Computed values

r2SCAN predicts that LaAu5Zn [I-4m2, No. 119] has a magnetic moment per atom of 0.00 Bohr magnetons per atom.